Simulation summary

Ca3Cr2O8 (space group C2) by HSE06 => optical dielectric constant 3.82, refraction index 1.96, optical birefringence 0.026, reflectivity below the band gap 0.104, electronic contribution to the polarizability 18.8 Å³ per formula unit
austinite CaZn(AsO4)(OH) by HSE06 => optical dielectric constant 3.10, refraction index 1.76, optical birefringence 0.026, reflectivity below the band gap 0.076, electronic contribution to the polarizability 9.85 Å³ per formula unit [experimental value: refractive index 1.763 (austinite, at 589 nm, middle principal value)]
Mn2FeNbO6 (space group R3) by r2SCAN+U and HSE06 => optical dielectric constant 5.31, vibrational part of the static dielectric constant 22.6, refraction index 2.30, optical birefringence 0.155, reflectivity below the band gap 0.156, electronic contribution to the polarizability 15.7 Å³ per formula unit
AlTiO3 (space group P1) by HSE06 => optical dielectric constant 4.49, refraction index 2.12, optical birefringence 0.343, reflectivity below the band gap 0.129, electronic contribution to the polarizability 6.19 Å³ per formula unit